According to PBEsol ΔSCF on r2SCAN+rVV10 geometries, a surface Ir atom (bonded to 9 Ir, and to Cl of the adsorbate; 0.1 Å above the adsorbate-free surface's top heavy atom; one of 2 alike) beside intact adsorbed HfCl4 on uncovered (111) face of iridium (coverage 0.98 × 10¹⁴ cm⁻²) (remark: its lab check passed, but had no case like this) has a core-level Ir 4f7/2 binding energy (from the Fermi level, calibrated to one measured line) of 60.58 eV and a core-level Ir 4f7/2 binding-energy shift (relative to the substrate's own line) of -0.23 eV.
According to rev-vdW-DF2, a single Cr adatom on a clean TiN(111) slab terminated by Ti (remark: the program warned about an electronic state) has a distance to the nearest Ti atom (at its lowest site) of 2.65 Å, a height above the clean surface's outermost atom (at its lowest site) of 2.03 Å, a Bader charge (at its lowest site) of -0.43 e and a magnitude of its Hirshfeld spin moment (at its lowest site) of 3.80 μB.
At the CCSD(T)//ωB97X-D3(BJ) level, the gas-phase dissociative ionization e⁻ + CH2F2 → CH2F⁺ + F + 2 e⁻ shows a thermochemical threshold energy at 0 K of 14.07 eV.
At the LAK on r2SCAN geometries level, germanium (space group Fd-3m) substitutionally doped with aluminum to 6.8×10²⁰ atoms/cm³ (1.56 atomic percent) (periodic dopants in charge state q = 0, undoped lattice parameters from r2SCAN, w/o SOC, CB edge taken as Ec(L)) (remark: the same calculation in HSE06 missed its lab check) shows a calculated change in the band gap on doping (between the host-like band edges) of -0.016 eV.
According to GGA-PBEsol, rutile-phase TiO₂ containing 1 La and 1 V in place of Ti atoms per 8 formula units (minimum-energy configuration among those examined, no residual stress, sp. gr. P1, rutile parent-cell axes (a ≤ b)) (remark: not checked against measurements; the rutile cell is partly reconstructed) has a lattice constant a of 4.874 Å, a lattice constant b of 4.897 Å, a lattice constant c of 3.074 Å, a volume per formula unit of 36.21 Å³ and a largest deviation of a cell angle from 90° of 9.2 degrees.
According to r2SCAN-D4//ωB97X-D3(BJ), the dissociative (e,2e) ionization of gas-phase MnH(CO)₂ to CO⁺ and neutral MnH(CO) (remark: not checked against measurements; a ground state's spin is unsure) has a thermochemical threshold energy at 0 K of 14.73 eV.
At the ωB97X-D3(BJ) level, gaseous ZrFCl⁺ (doublet, cation of: chlorofluorozirconium) shows a Zr-F distance of 1.842 Å, a Zr-Cl distance of 2.258 Å and a Cl-Zr-F angle of 116 degrees.
According to r2SCAN+rVV10, an m-HfO₂ (1̄01) slab in vacuum (P21/c, 8 cation layers) (peroxo groups on both surfaces from 1 additional O per 35 Å² on each) (remark: not checked against measurements) has a mean cation Bader charge in cation layer 1 (counted from the surface, mean of both faces) of 2.59 e, a mean cation Bader charge in cation layer 2 (counted from the surface, mean of both faces) of 2.65 e, a mean cation Bader charge in cation layer 3 (counted from the surface, mean of both faces) of 2.65 e and a mean cation Bader charge in cation layer 4 (counted from the surface, mean of both faces) of 2.65 e.
At the HSE06 ΔSCF on r2SCAN geometries level, a metal with a share of the trapped electrons at an O vacancy (charge 0) in a-InGaZnO₄ (cooling rate 270 K/ps) (remark: not checked against measurements; a learned potential made the glass; some sites aren't minima in HSE06; some sites include a lasting rearrangement of the glass) shows a core-level In 3d binding-energy shift (relative to its element's mean in the defect-free film, mean over 28 sites where that is In) of -0.28 eV, a core-level In 3d binding-energy shift (relative to its element's mean in the defect-free film, lowest of 28 sites where that is In) of -0.88 eV, a core-level In 3d binding-energy shift (relative to its element's mean in the defect-free film, highest of 28 sites where that is In) of 0.37 eV, a scatter (1σ) of the core-level In 3d binding-energy shift (over 28 sites where that is In) of 0.29 eV, a core-level In 3d binding-energy shift (relative to its element's mean in the defect-free film, mean over the 5 sites where it's bonded to 3 O) of -0.09 eV and a core-level In 3d binding-energy shift (relative to its element's mean in the defect-free film, mean over the 16 sites where it's bonded to 4 O) of -0.35 eV.
At the r2SCAN-D4/SMD//B3LYP-D4 level, the aqueous cleavage of the Hf-O bond of Hf(OH)3-OY(OH)2(H2O) (a cluster model of doped or mixed HfO2) by HF (3 additional explicit H₂O, etchant at 1 mol L⁻¹, path starting with binding of the new group at the metal center) (remark: this method missed its lab check; the change with temperature is unreliable; the metal has fewer neighbors than in many solids, so may react far more easily than its film; the metal may hold too few waters; ωB97M-V's barriers on metals are below measured ones; forms with a further bridge, which can be much lower, were left out) shows a log10 of the Eyring rate per bond in s⁻¹ (80 °C, 1 mol/L of etchant) of 4.4.
At the PBEsol ΔSCF on r2SCAN+rVV10 geometries level, a surface O atom (bonded to 4 La; 2.4 Å below the surface's top heavy atom; one of 5 alike) of hydroxyl-terminated hexagonal La₂O₃(0001) with a surface OH density of 10.0 nm⁻² (remark: its lab check passed, but had no case like this; one of several forms of this termination; the surface is metastable, as it has a lower form; the substrate's O line converged slowly; a little less sure, as it converged slowly) shows a core-level O 1s binding-energy shift (relative to the substrate's own line) of 0.08 eV.
According to r²SCAN, interstitial H near the interface of HfO2/SiO2 on Si(001) (1.0 Å into the Si from interface 1, the upper (001) face of Si against SiO2, bonded to 2 Si at charge +1, bonded to 1 Si at charge -1, Fermi level at the VBM of Si, against H2 molecules) (remark: one site in one model; not checked against measurements) has a formation energy (charge +1) of 0.73 eV.
According to r2SCAN-D4//ωB97X-D3(BJ), gaseous ZnCl(dmae) (name: chloro(2-dimethylaminoethoxo)zinc) (remark: not checked against measurements) has a vertical ionization energy of 8.67 eV, an adiabatic ionization energy (the cation is rearranged) of 7.98 eV, an adiabatic electron affinity of 0.30 eV and an anion vertical detachment energy of 1.61 eV.
At the r2SCAN+rVV10 level, the reaction PCl3(g) → PCl2* + Cl* (dissociative adsorption) at two bonded surface atoms (bare Si and bare Si) on Si(110) with H termination away from the reaction site (periodic surface cell, 1.25 nm²) (remark: this method missed its lab check on barriers; no saddle was found; the barrier from the intact adsorbed state is unknown) shows an activation barrier (from the start of the path) of 0.00 eV.
According to r2SCAN-D4//ωB97X-D3(BJ), the gas-phase dissociation Hf(OiPr)4 → Hf(OiPr)3 + OiPr (remark: not checked against measurements) has a bond dissociation energy at 0 K of 4.96 eV.
According to ωB97M-V//ωB97X-D3(BJ), gaseous ZnMe(hmds) (name: (bis(trimethylsilyl)amido)(methyl)zinc) (remark: not checked against measurements; the ion is at best metastable) has an adiabatic electron affinity of -0.13 eV and an anion vertical detachment energy of 1.01 eV.
According to HSE06 on r2SCAN geometries, an In atom (bonded to 5 O; 3.95 Å from the defect) at an O vacancy holding one H (charge +1; as H on metal; the missing O was bonded to 1 In, 1 Ga and 2 Zn; nearest metals Ga at 1.8 Å, Zn at 2.0 Å, In at 2.1 Å, Zn at 2.7 Å and Zn at 3.0 Å) in a-InGaZnO (In:Ga:Zn = 5:1:6) (remark: such values missed their lab check, which had only other elements; a learned potential made the glass) has a quadrupole coupling C_Q of ¹¹⁵In of 197 MHz.
According to LAK on r2SCAN geometries, an O atom (bonded to 2 In and 1 Zn; 3.43 Å from the defect) at interstitial H (charge -1; as a hydroxyl; nearest metals In at 2.6 Å, In at 2.8 Å, Zn at 2.8 Å, In at 2.9 Å and Zn at 3.0 Å) in amorphous In-Ga-Zn oxide (In:Ga:Zn = 4:2:3) (remark: such values missed their lab check; a learned potential made the glass; it may ionize in a larger cell; metals trap two of the electrons, and in HSE06 such forms are almost never as stable as charge +1) has a quadrupole coupling C_Q of ¹⁷O of 4.50 MHz.
At the vdW-DF2 level, AlMe2Cl on the clean (101̄0) surface of ruthenium (coverage 1.09 per nm², reacted: split into AlCH3 (on Ru), CH3 (on Ru) and Cl (on Ru), 1 Al-C and 1 Al-Cl bonds opened) (remark: the same calculation in r2SCAN+rVV10 missed its lab check; counts from the monomer, though the vapour can be largely dimers; other products may be lower) shows a reactive adsorption energy from the gas (negative if exothermic) of -2.07 eV.
At the PBE0-D3(BJ) on r2SCAN+rVV10 geometries level, the reaction Si-O + NH3 → Si-NH2 + H-O of one molecule with one Si-O bond in non-crystalline Al₂SiO₅ (attack at Si 4-fold coordinated by O, leaving O linked to 1 Si and 1 Al with a 156° bond angle, one 1.6 Å bond chosen for low product energy) (remark: not checked against measurements; a learned potential made the glass; other bonds change too; the search is unsure in glasses with a metal) shows an energy of the molecule beside the bond before it reacts (relative to the free gas and the empty glass) of -1.27 eV.
According to r2SCAN+rVV10//rev-vdW-DF2, the reaction MoO2Br2(g) + 3/2 Si2H6(g) → Mo(s) + SiBr2(g) + 2 SiO(g) + 9/2 H2(g) (remark: this method missed its lab check, putting depositions too far uphill) has an electronic reaction energy of 3.84 eV, a reaction free energy with each gas at 1 bar (200 °C) of 0.64 eV, a reaction free energy with each gas at 1 bar (300 °C) of 0.03 eV and a reaction free energy with each gas at 1 bar (400 °C) of -0.58 eV.
At the r2SCAN+rVV10//rev-vdW-DF2 level, an adsorbed layer of CH₃ on Si-terminated Mo₅Si₃(110) (cell cross-section 1.01 nm^2) (remark: not checked against measurements; the surface itself rearranges; a forced packing, past saturation) shows a mean adsorption energy per adsorbate (negative if bound) (14.9 per nm²) of -0.82 eV.
At the r2SCAN on HSE06 geometries level, Mg on Ga's site next to a vacancy of O in beta-Ga2O3 (C2/m) (charge 0, spin 1/2, on the O site with 3 Ga at a mean 1.91 Å and the Ga site with 6 O at a mean 2.00 Å, about C1 symmetry, nucleus: O with 3 Ga at 1.84 to 1.95 Å, 1.84 Å from the atom with the most spin) (remark: this charge is never the stable one) shows a quadrupole coupling eQVzz/h of ¹⁷O of 6.59 MHz and a net spin on the atom (in its Voronoi cell) of 0.063 electrons.
According to r2SCAN + Landauer transport, manganese incorporated on the molybdenum sublattice at the [11̄0]-axis (112) symmetric tilt grain boundary of C11b-phase MoSi₂ (1.22 solute atoms/nm²) (remark: this method missed its lab check on pure metals' clean boundaries; the functionals differ widely on the added resistance; what a magnetic solute adds depends strongly on the functional; the functionals differ on the solute's moment; may not be converged; sensitive to the cell, as the crystal has few channels) has a specific resistance of one spin channel alone (spin up) of 41.6 fΩ m² and a specific resistance of one spin channel alone (spin down) of 30.8 fΩ m².
At the r2SCAN ΔSCF on r2SCAN+rVV10 geometries level, an N atom (bonded to 2 C, and to Si of the surface) of intact adsorbed pyridine on clean p(2×2)-reconstructed Si₀.₅Ge₀.₅(100) surface with asymmetric dimers (coverage 0.82 × 10¹⁴ cm⁻²) (remark: not checked against measurements; one random arrangement of the alloy) shows an initial-state part of the N 1s shift (relative to N bonded to 2 C in gaseous pyridine) of 3.50 eV.
At the transition-state theory on ωB97M-V//r2SCAN+rVV10 level, the reaction [C6H6N]* + W(CO)6 → [C6H6N]W(CO)5* + CO at a full inhibitor layer of aniline (bound by aniline + OH* → C6H6N* + H2O; 4.5 per nm²) on OH-terminated amorphous Al₂O₃ (7.2 OH nm⁻²) (at a gas pressure of 10 Pa, in a 1.11 nm² simulation cell) (remark: not checked against measurements; a structure isn't fully relaxed; from a constrained structure, not a true saddle; one patch of a glass that a learned potential made; the slab has a lower form; with estimated vibrations) shows a Arrhenius activation energy of the reaction from the adsorbed state (250 °C) of 4.88 eV, a log10 of the rate constant of the reaction from the adsorbed state in s⁻¹ (250 °C) of -34.8 and a log10 of the reaction probability per collision (250 °C) of -48.6.
According to HSE06 on r2SCAN+rVV10 geometries, Pca21-phase ZrO₂ doped with 3.12% Gd and 3.12% Sc (cation-site basis) and containing 1.56% compensating O vacancies (O-site basis) (zero stress, single Zr₃₀GdScO₆₃ SQS, homogeneous polarization switching via Pbcm, O ions crossing the cation planes) (remark: 4f levels left out) has a calculated band gap (at the transition state) of 4.77 eV.
According to GGA-PBEsol, the clean W-terminated WC(0001) surface with an adsorbed Pt_4 cluster (minimum-energy configuration found, non-reacted with the surface) (remark: the same calculation in r2SCAN+rVV10 missed its lab check; a larger cell may hold a lower, longer shape; the program warned about an electronic state) has a binding energy per atom against free atoms (positive if bound) of 7.08 eV.
At the RPBE//rev-vdW-DF2 level, the reaction 1/2 [RuF5]2(g) + 9/2 SiH3Cl(g) → RuSi(s) + 5/4 SiF4(g) + 9/4 SiCl2(g) + 27/4 H2(g) (remark: this method missed its lab check, putting depositions too far uphill) shows an electronic reaction energy of -7.66 eV, a reaction free energy with each gas at 1 bar (200 °C) of -10.87 eV, a reaction free energy with each gas at 1 bar (300 °C) of -11.47 eV and a reaction free energy with each gas at 1 bar (400 °C) of -12.08 eV.
At the r2SCAN+rVV10 level, the etch step (*O)2ZrF2 + HF(g) + H2O(g) → (*O)ZrF3···*OH + H2O(g) (HF adding across the Zr-O back bond, with H2O as the proton's relay; once the site has reacted with 1 HF; Zr in place of the reacting Si atom; the site also has a dative bond to *OH) on α-cristobalite SiO2(101) with 4.9 single silanols per nm² (1.63 nm² cell) (remark: this method missed its lab check on barriers; the product is barely a minimum) shows a reverse barrier (from the adsorbed products) of 0.03 eV.
According to CCSD(T)//ωB97X-D3(BJ), dissociative electron attachment to gas-phase GaBr₃(CO) giving GaBr₂(CO)⁻ (a weakly bound complex of fragments) + Br (remark: not checked against measurements) has a thermochemical threshold energy at 0 K of 0.51 eV.
At the RPBE//rev-vdW-DF2 level, the reaction Co(tmeda)Cl2* + SiH3* → Co(tmeda)Cl* + SiH3Cl* on Co/Si-terminated CoSi(100) (tmeda: tetramethylethylenediamine) (remark: the barrier may be far too high, as the path may not begin at the reactant's lowest pose) shows an activation barrier from the separately adsorbed reactants of 0.58 eV.